Formula, Space group, Case, Method, Remark, Result
Ge2InSbTe5, P3m1, -, r2SCAN, -, N(E) within ~0.2 eV of E_F 0.273 states/eV per atom
rocksalt CV, -, at 12 GPa, LDA, -, N(E) within ~0.2 eV of E_F 0.516 states/eV per atom; mean carrier speed at the Fermi energy 4.983 10⁵ m/s
CoAg2Cu2, R3m, -, PBEsol, -, N(E) within ~0.2 eV of E_F 0.617 states/eV per atom; spin polarization P close to the Fermi level -52.41 %; largest on-site spin moment 1.655 Bohr magnetons
HfSe6TaZr, -, "sheet, +0.75% biaxial strain in its plane", PBEsol, -, N(E) within ~0.2 eV of E_F 0.326 states/eV per atom; elastic strain energy 1.206 meV/atom; mean in-plane 2D stress (positive = tensile) 0.647 N/m
PtSi4, P4/nbm, -, PBE, "doubtful: the k-mesh, or the interpolation on it, may be too coarse", N(E) within ~0.2 eV of E_F 0.291 states/eV per atom
WC-type NNb, -, -, BLYP, -, N(E) within ~0.2 eV of E_F 0.120 states/eV per atom
GeSiSn2, Pmm2, -1.5% biaxial strain in the (001) plane, PBE, doubtful, N(E) within ~0.2 eV of E_F 0.062 states/eV per atom
VGe2Sb, R3m, +1.2% biaxial strain in the (0001) plane, PBEsol, -, N(E) within ~0.2 eV of E_F 0.759 states/eV per atom; mean carrier speed at the Fermi energy 2.455 10⁵ m/s; elastic strain energy 1.934 meV/atom; average of the two in-plane principal stresses (tension taken as positive) 1.432 GPa
ZrTi3Te4P2, -, "sheet, +3% biaxial strain in its plane", PBEsol, -, N(E) within ~0.2 eV of E_F 0.391 states/eV per atom; elastic strain energy 17.72 meV/atom; mean in-plane 2D stress (positive = tensile) 4.107 N/m
CN2Ti3, P-3m1, "+1.6% biaxial strain in the (0001) plane, other dimensions held", PBE, -, N(E) within ~0.2 eV of E_F 0.410 states/eV per atom; elastic strain energy 9.538 meV/atom; average of the two in-plane principal stresses (tension taken as positive) 9.715 GPa
B1 AsLa, -, -3.6% biaxial strain in the (001) plane, PBE, doubtful, N(E) within ~0.2 eV of E_F 0.118 states/eV per atom
Cu2Ru, I4/mmm, -, LDA, -, N(E) within ~0.2 eV of E_F 0.825 states/eV per atom; mean carrier speed at the Fermi energy 4.264 10⁵ m/s
hexagonal close-packed Tl, -, -, PBE, -, N(E) within ~0.2 eV of E_F 0.462 states/eV per atom; mean carrier speed at the Fermi energy 10.53 10⁵ m/s; orientationally averaged unscreened plasma frequency 7.212 eV; Drude ħω_p (ab-plane component) 6.693 eV; intraband plasma frequency ω_p (E ∥ c) 8.151 eV; orientation-averaged ρλ product 11.62 10⁻¹⁶ Ω m²
CuIO4, I-42m, -, revPBE+D3(BJ), doubtful, N(E) within ~0.2 eV of E_F 0.255 states/eV per atom
B2 AlPd, Pm-3m, -, r2SCAN, -, N(E) within ~0.2 eV of E_F 0.300 states/eV per atom; mean carrier speed at the Fermi energy 10.41 10⁵ m/s; Voigt–Reuss–Hill shear modulus 59.96 GPa; Hill-averaged Young's modulus 161.2 GPa; single-crystal elastic constant C11 214.9 GPa; single-crystal elastic constant C12 152.2 GPa
FeMnNiPt, Pmmm, -, rSCAN, -, N(E) within ~0.2 eV of E_F 0.528 states/eV per atom; spin polarization P close to the Fermi level -31.59 %; largest on-site spin moment 3.715 Bohr magnetons
As2CuGaLi2, R3m, at 10 GPa, vdW-DF-cx, -, N(E) within ~0.2 eV of E_F 0.063 states/eV per atom
CoGeW, P-62m, on the lattice of WPdGe, BLYP, -, N(E) within ~0.2 eV of E_F 1.077 states/eV per atom; spin polarization P close to the Fermi level -25.88 %; largest on-site spin moment 0.899 Bohr magnetons
AuGa3, Amm2, +3% shear strain between [010] and [100], r2SCAN, -, N(E) within ~0.2 eV of E_F 0.335 states/eV per atom; mean carrier speed at the Fermi energy 10.89 10⁵ m/s
MoReS2Se2, P3m1, -, WC, -, N(E) within ~0.2 eV of E_F 0.474 states/eV per atom
O5V2, I4/mmm, at 2 GPa, PBEsol, -, N(E) within ~0.2 eV of E_F 0.299 states/eV per atom
NbSi2Ti, Immm, -3.6% uniaxial strain along [010], r2SCAN, -, N(E) within ~0.2 eV of E_F 0.497 states/eV per atom; mean carrier speed at the Fermi energy 5.567 10⁵ m/s
MnFeCo2Ni4, Pmm2, +0.75% biaxial strain in the (001) plane, PBEsol, -, N(E) within ~0.2 eV of E_F 1.051 states/eV per atom; spin polarization P close to the Fermi level -7.91 %; largest on-site spin moment 2.760 Bohr magnetons; elastic strain energy 0.980 meV/atom; average of the two in-plane principal stresses (tension taken as positive) 1.853 GPa
AsGaInN, R3m, -, PBEsol, "doubtful: the k-mesh, or the interpolation on it, may be too coarse", N(E) within ~0.2 eV of E_F 0.112 states/eV per atom
CoNi3Si4, R3, -, LDA, -, N(E) within ~0.2 eV of E_F 0.265 states/eV per atom
S3SnTeTi, P3m1, +1% biaxial strain in the (0001) plane, PBE+D3(BJ), doubtful, N(E) within ~0.2 eV of E_F 0.177 states/eV per atom
HfMoN2, P-6m2, -, LDA, -, N(E) within ~0.2 eV of E_F 0.608 states/eV per atom; mean carrier speed at the Fermi energy 2.952 10⁵ m/s
GeNi4Si3, R3, -, PBE, -, N(E) within ~0.2 eV of E_F 0.338 states/eV per atom
In2Ni2SbSn, P-4m2, on the lattice of Au2In2SnSb, PBE, -, N(E) within ~0.2 eV of E_F 0.581 states/eV per atom
C2SnTi4Zn, P-6m2, -, LDA, -, N(E) within ~0.2 eV of E_F 0.481 states/eV per atom
InWO3, Pm-3m, -0.75% uniaxial strain along [001], LAK, doubtful, N(E) within ~0.2 eV of E_F 0.236 states/eV per atom
GeSe2, P-3m1, -, PBE+D3(BJ), -, N(E) within ~0.2 eV of E_F 0.283 states/eV per atom; mean carrier speed at the Fermi energy 3.292 10⁵ m/s